We ran r2SCAN+rVV10 on the reaction O-[C3H9Si]* + MoCp2H2 → O-MoH(C5H5)2* + [C3H9Si]H (MoCp2H2 = bis(cyclopentadienyl)dihydridomolybdenum) at a full inhibitor layer of (dimethylamino)trimethylsilane (bound by SiMe3(NMe2) + H* → SiC3H9* + C2H7N; 2.8 per nm²) on amorphous SiO2 with 4.1 OH per nm² (1.45 nm² cell) (remark: not checked against measurements; one patch of a glass that a learned potential made; the slab has a lower form) and found that its reaction energy (from the separated reactants to the adsorbed products) is 1.34 eV and its reaction energy (from the separated reactants to the separated products) is 0.79 eV.
When the reaction Ru(dmbd)(CO)3 → Ru(dmbd)(CO)2* + CO* (Ru(dmbd)(CO)3 = tricarbonyl(2,3-dimethylbutadiene)ruthenium) at a full inhibitor layer of aniline (bound by aniline → C6H6N* + ½ H2; 1.9 per nm²) on bare Ru(0001) (1.57 nm² cell) is calculated with r2SCAN+rVV10 (remark: not checked against measurements), the reaction energy (from the separated reactants to the adsorbed products) is -4.26 eV.
We ran optB88-vdW//rev-vdW-DF2 on the fragmentation of adsorbed SiClOH into OH and SiCl adspecies on Si-terminated t-MoSi₂(112) (remark: not checked against measurements; the surface itself rearranges) and found that its reaction energy (each species adsorbed separately) is -0.07 eV.
When the reaction [C2H3N3]* + Mo(CO)6 → [C2H3N3]Mo(CO)5* + CO at a full inhibitor layer of 1,2,4-triazole (bound by triazole → C2H3N3*; 2.6 per nm²) on bare Mo(110) (1.54 nm² cell) is calculated with r2SCAN+rVV10 (remark: not checked against measurements), the reaction energy (from the separated reactants to the adsorbed products) is -1.41 eV and the reaction energy (from the separated reactants to the separated products) is 0.11 eV.
We ran RPBE//rev-vdW-DF2 on the reaction CH₃C(CH₂)CH₃* + O* → CH₃C(CH₂)CH₂* + OH* on the W(110) surface (remark: not checked against measurements) and found that its reaction energy (each species adsorbed separately) is 0.51 eV.
We ran RPBE//rev-vdW-DF2 on the H-transfer step from adsorbed CH₃CH₂CH₂ to the Rh(111) surface, CH₃CH₂CH₂* → CH₃CH₂CH* + H* (remark: not checked against measurements) and found that its reaction energy (each species adsorbed separately) is -0.45 eV.
We ran rev-vdW-DF2 on the reaction Ti(CH3)(NH2)Cl3* + H* → Ti(NH2)Cl3* + CH4* on N/Ti-terminated TiN(100) (remark: this method puts whole depositions too far uphill) and found that its reaction energy (each species adsorbed separately) is -1.51 eV.
When CH₃C(CH)O* → CH₃CO* + CH* on Ir(211) is calculated with r2SCAN+rVV10//rev-vdW-DF2 (remark: not checked against measurements), the reaction energy (each species adsorbed separately) is -0.59 eV.